Calculated properties

With r²SCAN+rVV10, we obtain for the etch step (*Si)3Si• + IF5(g) → (*Si)3SiF + IF4(g) (the dangling bond taking F from IF5) on Si(111), with one H on each top Si atom (1.15 nm² cell) a length of the new Si-F bond in the product of 1.62 Å.